Zr₃PdSi₃ in C2/m, no. 12, +4.5% (001) biaxial strain, out-of-plane dimension fixed by r2SCAN meta-GGA -> avg. NN distance r_NN 2.616 Å, minimum first-shell distance around Pd 2.469 Å, longest Pd–X distance (X = first-shell neighbor) 2.555 Å